Computed values

[hybrid DFT (HSE06)] In on Al's site near the interface of Al2O3 on As-terminated In0.5Ga0.5As(001), 5.1 Å into the amorphous Al2O3 from interface 1, the upper As-terminated (001) face of In0.5Ga0.5As against Al2O3, at a site bonded to 5 O (remark: one site in one model; a metastable level; includes a wider rearrangement of the stack; not converged with the cell's size; this method missed its lab check): (-1/-2) charge transition level above the VBM of In0.5Ga0.5As = 0.36 eV, (-1/-2) charge transition level below the CBM of In0.5Ga0.5As = 0.16 eV, (-1/-2) charge transition level above the a-Al2O3 VBM = 4.22 eV, EC − Et (-1/-2, a-Al2O3) = 1.22 eV